Computed values

Within PBEsol, Ge3Sn2SiN8 [Pm] is found to have a volume of 13.3 Å³/atom.